Computed values

We ran RPBE//rev-vdW-DF2 on the dissociation of adsorbed SiCl3OCH(CH3)2 into adsorbed SiCl2OCH(CH3)2 and adsorbed Cl on the Si-terminated (021) surface of C49-TiSi2 (indexed with a < c < b) (remark: not checked against measurements) and found that its energy of reaction with all species adsorbed separately is -0.43 eV.